Compound & Case & Theory & Remark & P.E. w.r.t. the resting slab and a non-interacting projectile [eV] \\
\hline
bare Si(100), with buckled dimers (p(2×2)) & one impact of a neutral 25 eV Ar atom, incident along the normal, on a line that passes 1.79 Å from Si at the top and 0.84 Å from Si 1.4 Å below the top, slab at 0 K, at the moment of the greatest force on the projectile & RPBE on r²SCAN geometries & not checked against measurements; one trajectory, not a mean & 9.32 \\